Simulation summary

Y₂Ni₆AlTl₃ [C2/m], (100) in-plane biaxial strain of +2% / DFT (r2SCAN) / longest distance from Tl to its first shell of neighbours: 2.916 Å / strain normal to the (100) plane: -2.443 %
Tl₅Br₄I [C2/m], (001) in-plane biaxial strain of +3% / DFT (r2SCAN) / longest distance from Tl to its first shell of neighbours: 3.543 Å / strain normal to the (001) plane: -3.875 %
TlInSe [C2/m], (001) in-plane biaxial strain of +0.5% / DFT (r2SCAN) / longest distance from Tl to its first shell of neighbours: 3.460 Å
KTlO [C2/m], -3.6% [010] uniaxial strain / DFT (PBEsol) / longest distance from Tl to its first shell of neighbours: 2.396 Å / mean transverse strain: 0.867 %
TlC₄O₂F₂ [P1̄], -1.5% [010] uniaxial strain / DFT (r2SCAN) / longest distance from Tl to its first shell of neighbours: 3.329 Å / mean transverse strain: 0.627 %
TlKIn2O2 [Cm], at 8 GPa / DFT (r2SCAN) / longest distance from Tl to its first shell of neighbours: 3.619 Å / change in volume: -17.67 %
KTlAu2I4 [I222], -3.6% biaxial strain in the (010) plane / hybrid DFT (HSE06) / longest distance from Tl to its first shell of neighbours: 4.411 Å / strain normal to the (010) plane: 3.379 %